Computed values

At the PBE level, delta-WN [P-6m2] shows an elastic Debye temperature of 492.8 K.
At the AM05 level, bcc Fe [Im-3m] shows an elastic Debye temperature of 502.7 K. Measurements on Fe (Im-3m) find a Debye temperature of 467 K (α, bulk).